{"compound": "Ca2Mg5Zn2Al", "space_group": "No. 127", "method": "r2SCAN", "optical dielectric constant (real part, 633 nm)": -19, "imaginary part of the dielectric constant at a wavelength of 633 nm": 9.6}